Calculated properties

crystal  space group  system  theory  remark  result
Hf2Ti2BiSb  I4mm  (100) surface, 7.9 Å film  vdW-DF3-opt1  -  density of states within about 0.2 eV of the Fermi level 1.263 states/eV per atom
Pd$_8$Al  I4/mmm, #139  -  DFT-r2SCAN  -  density of states within about 0.2 eV of the Fermi level 1.027 states/eV per atom
CuTiGe  I4/mmm, #139  (100) slab, 10.8 Å thick layer  DFT-HSE06  -  density of states within about 0.2 eV of the Fermi level 0.396 states/eV per atom
Hf$_4$VGa$_3$  I4/mcm, #140  (101) slab, 11.6 Å thick layer  DFT-r2SCAN  -  density of states within about 0.2 eV of the Fermi level 0.946 states/eV per atom
HfZrNb$_2$Si$_2$  I4mm, #107  -  DFT (LDA)  -  density of states within about 0.2 eV of the Fermi level 0.475 states/eV per atom
PdNi$_2$P  -  film, in (010) orientation,, around 8 Å in thickness, indices relative to the ordered structure's axes, outermost Pd exchanged for Rh  DFT-HSE06  -  density of states within about 0.2 eV of the Fermi level 0.373 states/eV per atom
CrMn2Al  P4/mmm  (110) surface, 8.0 Å film  DFT-PBEsol  doubtful  density of states within about 0.2 eV of the Fermi level 0.877 states/eV per atom; spin polarisation near the Fermi level -41.32 %; largest spin moment on one atom 2.121 μB
Y2RuF2  I4/mmm  (100) surface, 12.2 Å film  vdW-DF2  doubtful  density of states within about 0.2 eV of the Fermi level 0.214 states/eV per atom
ZrWMoN$_2$  Cc, #9  (010) slab, 5.2 Å thick layer  r2SCAN+SOC  -  density of states within about 0.2 eV of the Fermi level 0.404 states/eV per atom
SrCuGe  P$\bar{6}$m2, #187  (11$\bar{2}$0) slab, 6.2 Å thick layer  DFT-PBEsol  -  density of states within about 0.2 eV of the Fermi level 0.704 states/eV per atom
MgIn$_3$Sn$_2$  Cmmm, #65  (010) slab, 14.3 Å thick layer  DFT-PBEsol  doubtful  density of states within about 0.2 eV of the Fermi level 0.517 states/eV per atom
MoO$_2$  -  film, in (111) orientation,, ≈8 Å thick, O → S substitution at the outermost O sites  PBEsol+SOC  -  density of states within about 0.2 eV of the Fermi level 0.667 states/eV per atom; largest spin moment on one atom 1.591 μB; largest orbital moment on one atom, in size 0.056 μB
Mg2ZrRh  P4mm  (110) surface, 6.9 Å film  DFT-HSE06  -  density of states within about 0.2 eV of the Fermi level 0.447 states/eV per atom
Ge$_2$Te$_2$S  Cmc2$_1$, #36  (100) slab, 7.7 Å thick layer  DFT (LDA)  -  density of states within about 0.2 eV of the Fermi level 0.434 states/eV per atom
IrRh$_4$Al$_5$  P4/mmm, #123  (101) slab, 11.7 Å thick layer  r2SCAN+D3(BJ)+SOC  -  density of states within about 0.2 eV of the Fermi level 0.397 states/eV per atom
MgY$_2$Au  -  film, in (110) orientation,, ≈8 Å thick, Au → Hg substitution at the outermost Au sites  DFT-r2SCAN  -  density of states within about 0.2 eV of the Fermi level 1.021 states/eV per atom
NpOI  P4/nmm, #129  isolated sheet, 2-layer-thick film  rVV10  doubtful  density of states within about 0.2 eV of the Fermi level 1.279 states/eV per atom; spin polarisation near the Fermi level 100 %
IrPt  P4/nmm, #129  (100) slab, 8.2 Å thick layer  HISS+SOC  -  density of states within about 0.2 eV of the Fermi level 0.728 states/eV per atom
Ni$_7$Al$_3$  C2/m, #12  -  WC  -  density of states within about 0.2 eV of the Fermi level 0.711 states/eV per atom
Ti4Ni2P3  Amm2  (010) surface, 16.1 Å film  DFT-HSE06  -  density of states within about 0.2 eV of the Fermi level 0.418 states/eV per atom
Nb$_4$VGa$_3$  I4/mcm, #140  (101) slab, 11.1 Å thick layer  DFT-r2SCAN  -  density of states within about 0.2 eV of the Fermi level 0.824 states/eV per atom
Zr$_6$IrCu$_5$  Cmmm, #65  (010) slab, 6.8 Å thick layer  DFT-HSE06  -  density of states within about 0.2 eV of the Fermi level 0.982 states/eV per atom
Nb6MoCr  I4/mmm  (100) surface, 9.0 Å film  DFT-HSE06  doubtful: the cells may be in different spin or electronic states, so their differences needn't come from the stated change  density of states within about 0.2 eV of the Fermi level 0.728 states/eV per atom
Nb3W4Mo4  C2/m  (110) surface, 8.9 Å film  DFT-HSE06  -  density of states within about 0.2 eV of the Fermi level 0.578 states/eV per atom
Mn2Fe2Co3  I4/mmm  (101) surface, 8.2 Å film  DFT-r2SCAN  -  density of states within about 0.2 eV of the Fermi level 0.620 states/eV per atom; spin polarisation near the Fermi level -27.49 %; largest spin moment on one atom 4.136 μB
Ta$_3$Au  P4/mmm, #123  (110) slab, 4.8 Å thick layer  DFT-HSE06  -  density of states within about 0.2 eV of the Fermi level 0.626 states/eV per atom
Ta$_2$CN  P$\bar{6}$m2, #187  (11$\bar{2}$0) slab, 5.9 Å thick layer  MS1  -  density of states within about 0.2 eV of the Fermi level 0.577 states/eV per atom
Hf$_5$In  P$\bar{6}$2m, #189  (10$\bar{1}$0) slab, 18.8 Å thick layer  DFT-HSE06  -  density of states within about 0.2 eV of the Fermi level 0.582 states/eV per atom
CdSb$_2$  P$\bar{3}$m1, #164  (0001) slab, 11.0 Å thick layer  DFT-PBEsol  -  density of states within about 0.2 eV of the Fermi level 0.738 states/eV per atom
Ru$_2$CoAl$_3$  P4/nmm, #129  (100) slab, 8.3 Å thick layer  HISS  -  density of states within about 0.2 eV of the Fermi level 0.334 states/eV per atom
TiMo$_3$  P2$_1$/m, #11  (010) slab, 8.8 Å thick layer  DFT (LDA)  -  density of states within about 0.2 eV of the Fermi level 0.861 states/eV per atom
YNi$_2$Sb$_2$  -  film, in (100) orientation,, ~9 Å thick, indexed on the ordered crystal's axes  HSEsol  -  density of states within about 0.2 eV of the Fermi level 0.364 states/eV per atom